Computed values

Within B2GP-PLYP-D3(BJ)//ωB97X-D3(BJ), the gas-phase dissociative electron attachment e⁻ + dmap → (CH3)2NCH2CHCH3⁻ + O (parent molecule: 1-dimethylamino-2-propoxyl radical) (remark: not checked against measurements) is found to have a 0 K thermochemical threshold energy of 3.83 eV.

Within PBE0-D3(BJ)//ωB97X-D3(BJ), the gas-phase ion-pair formation e⁻ + nPrSH → C2H5⁺ + CH2SH⁻ + e⁻ (parent molecule: 1-propanethiol) (remark: not checked against measurements) is found to have a 0 K thermochemical threshold energy of 11.07 eV.

the dissociative (e,2e) reaction of gas-phase IF₅ leading to neutral IF₄ and the F⁺ ion was studied in B2GP-PLYP-D3(BJ)//ωB97X-D3(BJ) (remark: not checked against measurements), where its 0 K thermochemical threshold energy equals 21.04 eV.

Within CCSD(T)//ωB97X-D3(BJ), the gas-phase dissociative ionization e⁻ + PHMe → PH⁺ + CH3 + 2 e⁻ (remark: not checked against measurements) is found to have a 0 K thermochemical threshold energy of 12.92 eV.

the gas-phase dissociative electron attachment e⁻ + TeH(OEt) → TeH⁻ + OEt was studied in B2GP-PLYP-D3(BJ)//ωB97X-D3(BJ) (remark: not checked against measurements; a structure keeps a stray imaginary mode), where its 0 K thermochemical threshold energy equals 0.09 eV.

the gas-phase reaction e + V(SiH₃)Cl₃ → SiH₃⁺ + VCl₃ + 2e was studied in r2SCAN-D4//ωB97X-D3(BJ) (remark: not checked against measurements), where its 0 K thermochemical threshold energy equals 9.84 eV.

the gas-phase dissociative ionization e⁻ + MoCp2H → MoCp2 + H⁺ + 2 e⁻ was studied in ωB97M-V//ωB97X-D3(BJ) (remark: not checked against measurements), where its 0 K thermochemical threshold energy equals 16.07 eV.

the gas-phase dissociative ionization e⁻ + As(iPr)Cl2 → AsCl2⁺ + iPr + 2 e⁻ was studied in PBE0-D3(BJ)//ωB97X-D3(BJ) (remark: not checked against measurements), where its 0 K thermochemical threshold energy equals 11.08 eV.

Within CCSD(T)//ωB97X-D3(BJ), the gas-phase dissociative electron attachment e⁻ + Hacac → CH3CCHC(O)CH3 + OH⁻ (parent molecule: acetylacetone (enol)) (remark: not checked against measurements) is found to have a 0 K thermochemical threshold energy of 3.30 eV.

Within B2GP-PLYP-D3(BJ)//ωB97X-D3(BJ), the gas-phase ion-pair formation e⁻ + AlMeCl → AlMe⁺ + Cl⁻ + e⁻ (remark: not checked against measurements) is found to have a 0 K thermochemical threshold energy of 7.78 eV.

the gas-phase dissociative ionization e⁻ + VO2Br → VOBr⁺ + O + 2 e⁻ was studied in CCSD(T)//ωB97X-D3(BJ) (remark: not checked against measurements; some of this molecule's thresholds have a large triples correction), where its 0 K thermochemical threshold energy equals 14.39 eV.

the gas-phase dissociative ionization e⁻ + Ni(CO)2(PMe3) → Ni(CO)(PMe3) + CO⁺ + 2 e⁻ was studied in B2GP-PLYP-D3(BJ)//ωB97X-D3(BJ) (remark: not checked against measurements), where its 0 K thermochemical threshold energy equals 15.84 eV.

Within PBE0-D3(BJ)//ωB97X-D3(BJ), the VH₃⁻ + O dissociation channel of electron attachment to an isolated V(O)H₃ molecule (remark: not checked against measurements) is found to have a 0 K thermochemical threshold energy of 4.34 eV.

Within PBE0-D3(BJ)//ωB97X-D3(BJ), the gas-phase dissociative ionization e⁻ + BMe2(OSiH3) → BMe(OSiH3) + CH3⁺ + 2 e⁻ (remark: not checked against measurements) is found to have a 0 K thermochemical threshold energy of 14.23 eV.

Within r2SCAN-D4//ωB97X-D3(BJ), the reaction CH₃CHF₂(g) + e⁻ → CHF₂CH₂⁺(g, rearranged) + H⁻(g) + e⁻ (parent molecule: 1,1-difluoroethane) (remark: not checked against measurements) is found to have a 0 K thermochemical threshold energy of 11.14 eV.

the gas-phase dissociative electron attachment e⁻ + SiCl2(OMe) → SiCl(OMe)⁻ + Cl was studied in B2GP-PLYP-D3(BJ)//ωB97X-D3(BJ) (remark: not checked against measurements), where its 0 K thermochemical threshold energy equals 2.29 eV.

Within ωB97M-V//ωB97X-D3(BJ), the gas-phase dissociative ionization e⁻ + Cu(acac)(CNMe) → Cu(CNMe) + acac⁺ (rearranged) + 2 e⁻ (CNMe: methyl isocyanide, acac: acetylacetonato) (remark: not checked against measurements) is found to have a 0 K thermochemical threshold energy of 12.70 eV.

F⁻ formation from gaseous PtOF by electron-induced ion-pair dissociation, leaving PtO⁺ was studied in ωB97M-V//ωB97X-D3(BJ) (remark: not checked against measurements; a ground state's spin is unsure), where its 0 K thermochemical threshold energy equals 10.33 eV.

F⁻ formation from gaseous WFCl by electron-induced ion-pair dissociation, leaving WCl⁺ was studied in PBE0-D3(BJ)//ωB97X-D3(BJ) (remark: not checked against measurements; a ground state's spin is unsure), where its 0 K thermochemical threshold energy equals 10.40 eV.

Within r2SCAN-D4//ωB97X-D3(BJ), the gas-phase dissociative electron attachment e⁻ + CoCp(C2H4)2 → Co(C2H4)2 + Cp⁻ (remark: not checked against measurements; the double hybrid and the other functionals disagree) is found to have a 0 K thermochemical threshold energy of 1.27 eV.

Within B2GP-PLYP-D3(BJ)//ωB97X-D3(BJ), the gas-phase dissociative ionization e⁻ + CBr3 → CBr2⁺ + Br + 2 e⁻ (remark: not checked against measurements) is found to have a 0 K thermochemical threshold energy of 11.01 eV.

Within B2GP-PLYP-D3(BJ)//ωB97X-D3(BJ), the gas-phase dissociative electron attachment e⁻ + CoCl → Co + Cl⁻ (remark: not checked against measurements; the double hybrid and the other functionals disagree; spin-contaminated; an electronic state is unsure) is found to have a 0 K thermochemical threshold energy of -0.27 eV.

Within r2SCAN-D4//ωB97X-D3(BJ), the gas-phase reaction e + TiCl₃(NH₃) → NH₃⁺ + TiCl₃ + 2e (remark: not checked against measurements) is found to have a 0 K thermochemical threshold energy of 11.10 eV.

the gas-phase electron-impact dissociative ionization VBr + e⁻ → V⁺ + Br + 2e⁻ was studied in PBE0-D3(BJ)//ωB97X-D3(BJ) (remark: not checked against measurements; includes a large, rough spin-orbit shift), where its 0 K thermochemical threshold energy equals 10.46 eV.